| Compound | Space group | System | Method | Remark | Result |
|---|---|---|---|---|---|
| IrPtB4 | Pmm2 | - | r2SCAN+rVV10 | - | DOS near EF (about ±0.4 eV) 0.310 states/eV per atom |
| Ga3In5Se6Te2 | P1 | point defect Pb(In) (site 1 of 5), 1 in 10 | optPBE-vdW | doubtful: it includes the strain energy of another functional's geometry | substitutional energy 1.07 eV |
| RuB | P-6m2 | Co substituting for Ru, 1 in 18 | r2SCAN+rVV10 | - | DOS near EF (about ±0.4 eV) 0.298 states/eV per atom |
| MnRuScSi2 | I-4m2 | - | PET-OMat-S (machine-learned potential) | - | volume 15.4 Å³/atom |
| S7Se3Sn4Ta | P3m1 | - | LDA | - | DOS near EF (about ±0.4 eV) 0.172 states/eV per atom |
| delafossite YCuO2 | R-3m | Hg substituting for Cu, 1 in 7 | WC | doubtful: it includes the strain energy of another functional's geometry | substitutional energy 1.24 eV |
| BBaPd4 | Pnma | point defect Au(Pd) (11-fold site), 1 in 16 | r²SCAN | - | substitutional energy 0.10 eV |
| Sc4Ga2Ge3O15 | Cc | - | r2SCAN+rVV10 | - | CBM effective mass 0.46 m0 |